DFT results

Calculations on a free-standing (011) film of 8 cation layers cut from polar orthorhombic (Pca21) HfO2 (polar axis c, 1×2 cell, with 1 × (OH⁻ added on the positive face and H⁺ added on the negative face) per 74 Å² cell) with r²SCAN+rVV10 (remark: not checked against measurements; sensitive to the arrangement of H) yield a difference in vacuum energy level, positively poled face minus negatively poled face of -0.52 eV.